First-principles data

| formula | system | method | result |
|---|---|---|---|
| gaseous Mo(SiH3O)(OH)Cl2 | - | ωB97X-D3(BJ) | permanent dipole moment 1.89 D |
| isolated neutral Re–Hg diatomic system | positive sign corresponds to δ+ on Hg, lowest electronic state obtained | scalar-relativistic r²SCAN | electric dipole moment μ(r = 1 Å) -0.46 D; electric dipole moment μ(r = 1.1 Å) -0.81 D; electric dipole moment μ(r = 1.2 Å) -1.31 D; electric dipole moment μ(r = 1.3 Å) -1.69 D; electric dipole moment μ(r = 1.4 Å) -1.47 D; electric dipole moment μ(r = 1.5 Å) 0.17 D |
| gaseous Al(hfac)I2 | hfac: hexafluoroacetylacetonate | PBE0-D3(BJ) | permanent electric dipole moment 3.44 D; energy of the highest occupied molecular orbital (HOMO) -7.57 eV; calculated frontier orbital energy gap 3.57 eV; zero-point energy 185.4 kJ/mol; standard-state entropy at 298 K 561 J/(mol K) |
| isolated neutral Re–Au diatomic system | positive sign corresponds to δ+ on Au, lowest electronic state obtained | scalar-relativistic r²SCAN | electric dipole moment μ(r = 1.6 Å) -1.09 D; electric dipole moment μ(r = 1.8 Å) 0.29 D; electric dipole moment μ(r = 2 Å) -0.63 D; electric dipole moment μ(r = 2.2 Å) -1.12 D; electric dipole moment μ(r = 2.4 Å) -1.69 D |
| gaseous [Ti(NH2)4]2 | - | PBE0-D3(BJ) | permanent dipole moment 1.16 D; HOMO eigenvalue -6.44 eV; calculated E_LUMO − E_HOMO 5.13 eV; ZPE 541.8 kJ/mol; S° at T = 298 K 547 J/(mol K); harmonic wavenumber of the strongest infrared band 706 cm⁻¹ |
| gaseous BBr2 | - | PBE0-D3(BJ) | permanent dipole moment 0.41 D; HOMO eigenvalue -6.30 eV; calculated E_LUMO − E_HOMO 4.06 eV; ZPE 9.6 kJ/mol; S° at T = 298 K 293 J/(mol K); harmonic wavenumber of the strongest infrared band 865 cm⁻¹ |
| an isolated pair of neutral Y and Te atoms | lowest electronic state found, positive if the Te end is positive | scalar-relativistic r²SCAN | electric dipole moment μ(r = 0.35 Å) -2.27 D; electric dipole moment μ(r = 0.4 Å) 0.09 D; electric dipole moment μ(r = 0.45 Å) -0.57 D; electric dipole moment μ(r = 0.5 Å) -3.45 D; electric dipole moment μ(r = 0.6 Å) -3.83 D; electric dipole moment μ(r = 0.7 Å) -3.49 D |
| gaseous Cu(nacnac)(NMe3) | nacnac: N,N'-dimethyl-2,4-pentanediiminato | PBE0-D3(BJ) | permanent dipole moment 3.87 D; HOMO eigenvalue -4.51 eV; calculated E_LUMO − E_HOMO 4.16 eV; ZPE 829.6 kJ/mol; S° at T = 298 K 568 J/(mol K); harmonic wavenumber of the strongest infrared band 2985 cm⁻¹ |
| gaseous Ru(C6H6)(cod) | cod: 1,5-cyclooctadiene | PBE0-D3(BJ) | permanent dipole moment 2.04 D; HOMO eigenvalue -5.37 eV; calculated E_LUMO − E_HOMO 4.85 eV; ZPE 749.0 kJ/mol; S° at T = 298 K 454 J/(mol K); harmonic wavenumber of the strongest infrared band 2993 cm⁻¹ |
| gaseous YCp3(OMe2) | - | PBE0-D3(BJ) | permanent dipole moment 4.03 D; HOMO eigenvalue -5.33 eV; calculated E_LUMO − E_HOMO 4.88 eV; ZPE 877.8 kJ/mol; S° at T = 298 K 597 J/(mol K); harmonic wavenumber of the strongest infrared band 797 cm⁻¹ |
| gaseous [MgBr2]2 | - | PBE0-D3(BJ) | permanent dipole moment 0.02 D; HOMO eigenvalue -8.15 eV; calculated E_LUMO − E_HOMO 6.26 eV; ZPE 13.3 kJ/mol; S° at T = 298 K 442 J/(mol K); harmonic wavenumber of the strongest infrared band 438 cm⁻¹ |
| an isolated pair of neutral Y and Tl atoms | lowest electronic state found, positive if the Tl end is positive | scalar-relativistic r²SCAN | electric dipole moment μ(r = 2.4 Å) -1.19 D; electric dipole moment μ(r = 2.6 Å) -1.39 D |
| isolated neutral Li–S diatomic system | positive sign corresponds to δ+ on S, lowest electronic state obtained | scalar-relativistic r²SCAN | electric dipole moment μ(r = 0.25 Å) -0.95 D; electric dipole moment μ(r = 0.3 Å) -0.53 D; electric dipole moment μ(r = 0.35 Å) -0.29 D; electric dipole moment μ(r = 0.4 Å) -0.11 D; electric dipole moment μ(r = 0.45 Å) 0.06 D; electric dipole moment μ(r = 0.5 Å) 0.21 D |
| gaseous BH3(OMe2) | - | PBE0-D3(BJ) | permanent dipole moment 4.66 D; HOMO eigenvalue -7.84 eV; calculated E_LUMO − E_HOMO 7.47 eV; ZPE 297.0 kJ/mol; S° at T = 298 K 309 J/(mol K); harmonic wavenumber of the strongest infrared band 2546 cm⁻¹ |
| gaseous ZrF2(NMe2) | name: (dimethylamido)difluorozirconium | ωB97M-V without VV10//ωB97X-D3(BJ) | total dipole moment 2.77 D |
| isolated neutral As–Hf diatomic system | positive sign corresponds to δ+ on Hf, lowest electronic state obtained | scalar-relativistic r²SCAN | electric dipole moment μ(r = 1.4 Å) -0.66 D; electric dipole moment μ(r = 1.5 Å) 0.51 D; electric dipole moment μ(r = 1.6 Å) 0.98 D; electric dipole moment μ(r = 1.8 Å) 2.94 D; electric dipole moment μ(r = 2 Å) 4.03 D; electric dipole moment μ(r = 2.2 Å) 4.61 D |
| gaseous HOCl | name: hypochlorous acid | ωB97M-V without VV10//ωB97X-D3(BJ) | total dipole moment 1.54 D |
| isolated neutral Sr–Hg diatomic system | positive sign corresponds to δ+ on Hg, lowest electronic state obtained | scalar-relativistic r²SCAN | electric dipole moment μ(r = 2.4 Å) -2.55 D; electric dipole moment μ(r = 2.6 Å) 1.74 D; electric dipole moment μ(r = 2.8 Å) 1.32 D; electric dipole moment μ(r = 3 Å) 0.96 D; electric dipole moment μ(r = 3.25 Å) 0.57 D; electric dipole moment μ(r = 3.5 Å) 0.25 D |
| gaseous YCl3(OH2) | name: aquatrichloroyttrium | ωB97M-V without VV10//ωB97X-D3(BJ) | total dipole moment 4.77 D |
| gaseous AsMe2(SiH3) | - | PBE0-D3(BJ) | permanent dipole moment 1.07 D; HOMO eigenvalue -6.71 eV; calculated E_LUMO − E_HOMO 6.46 eV; ZPE 259.6 kJ/mol; S° at T = 298 K 367 J/(mol K); harmonic wavenumber of the strongest infrared band 855 cm⁻¹ |
| gaseous IrI(CO)3 | name: tricarbonyliodoiridium | ωB97M-V without VV10//ωB97X-D3(BJ) | total dipole moment 2.40 D |
| gaseous IrH(CO)3 | name: tricarbonylhydridoiridium | ωB97M-V without VV10//ωB97X-D3(BJ) | total dipole moment 0.54 D |
| gaseous Co(tBu-dad)2 | from the crystal with space group P212121, 4 formula units per primitive cell | rev-vdW-DF2 | total dipole moment 0.01 D; average Co–N bond length 1.891 Å |
| an isolated pair of neutral H and Rh atoms | lowest electronic state found, positive if the Rh end is positive | scalar-relativistic r²SCAN | electric dipole moment μ(r = 0.25 Å) -0.71 D; electric dipole moment μ(r = 0.3 Å) 0.43 D; electric dipole moment μ(r = 0.35 Å) 0.49 D; electric dipole moment μ(r = 0.4 Å) 0.54 D; electric dipole moment μ(r = 0.45 Å) 0.58 D; electric dipole moment μ(r = 0.5 Å) 0.61 D |
| gaseous Ru(chd)(CO)2 | name: dicarbonyl(1,3-cyclohexadiene)ruthenium | ωB97M-V without VV10//ωB97X-D3(BJ) | total dipole moment 2.50 D |
| gaseous Ni2(C5H5)2(CO)2 | from the crystal with space group P-1, 4 formula units per primitive cell, an ordered model of a disordered crystal | rev-vdW-DF2 | total dipole moment 1.42 D; average Ni–C bond length 2.047 Å; mean bridged Ni-Ni distance 2.350 Å |
| an isolated pair of neutral Cr and Nb atoms | lowest electronic state found, positive if the Nb end is positive | scalar-relativistic r²SCAN | electric dipole moment μ(r = 2 Å) 0.19 D |
| gaseous Ru(EtCp)(NH2) | - | ωB97X-D3(BJ) | permanent dipole moment 0.34 D |
| isolated neutral Sc–As diatomic system | positive sign corresponds to δ+ on As, lowest electronic state obtained | scalar-relativistic r²SCAN | electric dipole moment μ(r = 0.25 Å) -1.55 D; electric dipole moment μ(r = 0.3 Å) -2.44 D; electric dipole moment μ(r = 0.35 Å) -2.97 D; electric dipole moment μ(r = 0.4 Å) -4.08 D; electric dipole moment μ(r = 0.45 Å) -3.98 D; electric dipole moment μ(r = 0.5 Å) -3.02 D |
| an isolated pair of neutral Te and Ba atoms | lowest electronic state found, positive if the Ba end is positive | scalar-relativistic r²SCAN | electric dipole moment μ(r = 0.8 Å) -0.38 D; electric dipole moment μ(r = 0.9 Å) 1.10 D; electric dipole moment μ(r = 1 Å) 1.61 D; electric dipole moment μ(r = 1.1 Å) 2.64 D; electric dipole moment μ(r = 1.2 Å) 3.31 D; electric dipole moment μ(r = 1.3 Å) 3.38 D |
| gaseous SiHI2CH3 | - | ωB97X-D3(BJ) | permanent dipole moment 1.86 D |
| gaseous [WO2Cl2]2 | - | PBE0-D3(BJ) | permanent dipole moment 0.00 D; HOMO eigenvalue -9.49 eV; calculated E_LUMO − E_HOMO 4.97 eV; ZPE 52.5 kJ/mol; S° at T = 298 K 492 J/(mol K); harmonic wavenumber of the strongest infrared band 745 cm⁻¹ |